Computed values

Q: What does r2SCAN+rVV10 give for MgSe3Si [#14]?
A: The mean Bader charge (Mg) is 1.67 e, the mean Bader charge (Si) is 2.20 e and the mean Bader charge (Se) is -1.29 e.

Q: What does DFT (r2SCAN) give for MgPd3P (magnesium palladium phosphide) [#14]?
A: The mean Bader charge (Mg) is 1.62 e, the mean Bader charge (Pd) is -0.45 e and the mean Bader charge (P) is -0.25 e.

Q: What does DFT (r2SCAN) give for F2H3K3O8S2 [#5]?
A: The mean Bader charge (K) is 0.90 e, the mean Bader charge (H) is 0.71 e, the mean Bader charge (S) is 4.05 e, the mean Bader charge (O) is -1.42 e and the mean Bader charge (F) is -0.80 e.

Task: estimate the r2SCAN+U result for CuFeAlO4 (copper iron aluminum oxide) [#4].
Answer: mean Bader charge (Cu) 1.24 e, mean Bader charge (Fe) 1.84 e, mean Bader charge (Al) 2.59 e and mean Bader charge (O) -1.42 e

Task: estimate the DFT (r2SCAN) result for Sc2AuGe2 [P4/mbm].
Answer: mean Bader charge (Sc) 1.54 e, mean Bader charge (Au) -1.14 e and mean Bader charge (Ge) -0.97 e

Task: estimate the DFT (r2SCAN) result for ordered W0.5Mo0.5 [#2].
Answer: mean Bader charge (W) -0.09 e and mean Bader charge (Mo) 0.09 e

Task: estimate the DFT (r2SCAN) result for LaZnSi (lanthanum zinc silicide) [#47].
Answer: mean Bader charge (La) 1.44 e, mean Bader charge (Zn) -0.51 e and mean Bader charge (Si) -0.93 e

Q: What does r2SCAN+rVV10 give for intermetallic Ba2PdCu [#160]?
A: The mean Bader charge (Ba) is 0.81 e, the mean Bader charge (Pd) is -1.13 e and the mean Bader charge (Cu) is -0.50 e.

Task: estimate the DFT (r2SCAN) result for As4NiPd3Ti2Zr [#6].
Answer: mean Bader charge (Zr) 1.64 e, mean Bader charge (Ti) 1.47 e, mean Bader charge (Ni) -0.15 e, mean Bader charge (Pd) -0.44 e and mean Bader charge (As) -0.78 e

Q: What does r2SCAN+rVV10 give for BiKPo2 [#166]?
A: The mean Bader charge (K) is 0.77 e, the mean Bader charge (Bi) is 0.71 e and the mean Bader charge (Po) is -0.74 e.

Q: What does DFT (r2SCAN) give for Tl2Ti2O7 (thallium titanium oxide) [#12]?
A: The mean Bader charge (Tl) is 1.72 e, the mean Bader charge (Ti) is 2.29 e and the mean Bader charge (O) is -1.14 e.

Task: estimate the DFT (r2SCAN) result for B2C2Lu [#127].
Answer: mean Bader charge (Lu) 1.85 e, mean Bader charge (B) 1.74 e and mean Bader charge (C) -2.66 e

Q: What does DFT (r2SCAN) give for intermetallic CeNi2Sn2 [#129]?
A: The mean Bader charge (Ce) is 1.52 e, the mean Bader charge (Ni) is -0.61 e and the mean Bader charge (Sn) is -0.15 e.

Task: estimate the DFT (r2SCAN) result for Tb3Ir3Ga8 [Immm].
Answer: mean Bader charge (Tb) 1.58 e, mean Bader charge (Ir) -1.25 e and mean Bader charge (Ga) -0.12 e

Q: What does r2SCAN+rVV10 give for anticotunnite Rb2S?
A: The mean Bader charge (Rb) is 0.76 e and the mean Bader charge (S) is -1.52 e.

Task: estimate the DFT (r2SCAN) result for TlGaSiO4 [P31c].
Answer: mean Bader charge (Tl) 0.81 e, mean Bader charge (Ga) 2.02 e, mean Bader charge (Si) 3.33 e and mean Bader charge (O) -1.54 e

Q: What does DFT (r2SCAN) give for intermetallic YAuZn2 [#63]?
A: The mean Bader charge (Y) is 1.72 e, the mean Bader charge (Au) is -1.42 e and the mean Bader charge (Zn) is -0.15 e.

Task: estimate the r2SCAN+rVV10 result for Ba2LaS3 [P-3m1].
Answer: mean Bader charge (Ba) 1.37 e, mean Bader charge (La) 1.73 e and mean Bader charge (S) -1.49 e

Task: estimate the DFT (r2SCAN) result for ordered Mg0.5Hg0.5SiP2 [#82].
Answer: mean Bader charge (Mg) 1.62 e, mean Bader charge (Hg) 0.21 e, mean Bader charge (Si) 2.13 e and mean Bader charge (P) -1.52 e

Q: What does DFT (r2SCAN) give for intermetallic V5Ru6Pt [#71]?
A: The mean Bader charge (V) is 1.16 e, the mean Bader charge (Ru) is -0.81 e and the mean Bader charge (Pt) is -0.93 e.

Task: estimate the DFT (r2SCAN) result for intermetallic La2CuGa [#123].
Answer: mean Bader charge (La) 1.19 e, mean Bader charge (Cu) -1.14 e and mean Bader charge (Ga) -1.24 e

Q: What does r2SCAN+rVV10 give for GeSe3Sr2 [#15]?
A: The mean Bader charge (Sr) is 1.49 e, the mean Bader charge (Ge) is 0.75 e and the mean Bader charge (Se) is -1.24 e.

Q: What does DFT (r2SCAN) give for Mg2ScNb3N6 [C2/m]?
A: The mean Bader charge (Mg) is 1.73 e, the mean Bader charge (Sc) is 1.83 e, the mean Bader charge (Nb) is 2.03 e and the mean Bader charge (N) is -1.90 e.

Task: estimate the r2SCAN+rVV10 result for RbKPaCl6 (rubidium potassium protactinium chloride) [#163].
Answer: mean Bader charge (Rb) 0.89 e, mean Bader charge (K) 0.87 e, mean Bader charge (Pa) 2.50 e and mean Bader charge (Cl) -0.71 e